DFT results

We ran rev-vdW-DF2 on the MoNb₃Te₂ (001) surface [P4mm] and found that its surface energy σ is 0.26 J/m2.
When Al₂RhLi [Cmme] is calculated with r2SCAN, the heat of formation is -0.68 eV atom⁻¹.
We ran r2SCAN on Cu₄AcLa [C2/m] and found that its D_calc is 7.96 g/cc, its cohesive energy (E_coh) is 4.02 eV atom⁻¹ and its total density of states (TDOS) at E_F is 0.525 per eV per atom.
We ran r2SCAN on RbB₄N₄ [P6̄m2] and found that its heat of formation is -1.20 eV atom⁻¹.
We ran r2SCAN+rVV10 on the Cu₂Bi₂Pb₂O₄TeSe (001) surface [Pmma] and found that its surface energy σ is 0.21 J/m2.
When Na₂La₂AgB₃O₉ [Amm2] is calculated with r2SCAN, the heat of formation is -2.68 eV atom⁻¹.
When CsTe₄ [P2₁/c] is calculated with r2SCAN+rVV10, the magnetic moment per atom is 0.00 μ_B/atom.
We ran HSE06 on Rb₄O₆ [P1] and found that its computed energy gap is 0.00 eV.